With r2SCAN+rVV10, we obtain for BuSH adsorbed on α-quartz SiO2(0001) with 9.7 geminal silanols per nm² (associative (non-dissociative) adsorption at 0.70 nm⁻²) a shortest H···S hydrogen-bond distance (surface O-H donor) of 2.13 Å.